First-principles data

At the r2SCAN and r2SCAN+rVV10 level, SSeSi (Ima2, no. 46) shows a wavenumber of the highest-lying longitudinal polar phonon of 589 cm⁻¹.
At the r2SCAN with spin–orbit coupling level, holes in α-cuprous aluminum tetrachloride (remark: The holes are so heavy that they may hop rather than move in bands, which the calculation assumes) shows a S (300 K, doping 1e+18 cm⁻³) of 711 μV/K, a S (300 K, doping 1e+19 cm⁻³) of 513 μV/K, a S (300 K, doping 1e+20 cm⁻³) of 317 μV/K and a S (300 K, doping 1e+21 cm⁻³) of 140 μV/K.